Calculated properties

AgCo (space group P4/mmm) by GGA-PBE (remark: doubtful: the cell and its end members may not have kept one structure) => energy of mixing from Ag and Co in the Fm-3m structure 454.4 meV/atom